H interstitial in amorphous InGaZnO₄ (simulation cell of 168 atoms, sample ID 6, Fermi level at the conduction band bottom, energies vs. ½H₂) was studied in HSE06 (remark: a learned potential made the glass; the activation energy is too high, to judge by measurements), where its combined formation (lowest) and long-range migration energy, E_f + E_b, in the +1 charge state equals 0.37 eV.